In2PuCl6 [P21/c] by r²SCAN+U => average Bader volume per In atom 31.8 Å³, average Bader volume per Pu atom 17.9 Å³, average Bader volume per Cl atom 33.6 Å³
Sr2Pt4Al3Sn [P-4m2] by DFT (r2SCAN) => average Bader volume per Sr atom 17.8 Å³, average Bader volume per Pt atom 31.2 Å³, average Bader volume per Al atom 8.0 Å³, average Bader volume per Sn atom 20.4 Å³
Y3ZnN [Pnma] by DFT (r2SCAN) => average Bader volume per Y atom 17.5 Å³, average Bader volume per Zn atom 37.6 Å³, average Bader volume per N atom 16.1 Å³
TiTa2Te4 [C2/m] by DFT (r2SCAN) => average Bader volume per Ti atom 12.7 Å³, average Bader volume per Ta atom 16.4 Å³, average Bader volume per Te atom 31.4 Å³
Ba3PN [P63/mmc] by r²SCAN+rVV10 => average Bader volume per Ba atom 27.5 Å³, average Bader volume per P atom 45.6 Å³, average Bader volume per N atom 16.4 Å³
4H(a)-TaSe2 by r²SCAN+rVV10 => average Bader volume per Ta atom 13.9 Å³, average Bader volume per Se atom 26.5 Å³
Y3Mn2Fe7 [R-3m] by DFT (r2SCAN) => average Bader volume per Y atom 15.4 Å³, average Bader volume per Mn atom 15.5 Å³, average Bader volume per Fe atom 17.0 Å³
Ti6Sn2C [P-3m1] by DFT (r2SCAN) => average Bader volume per Ti atom 12.9 Å³, average Bader volume per Sn atom 28.9 Å³, average Bader volume per C atom 13.1 Å³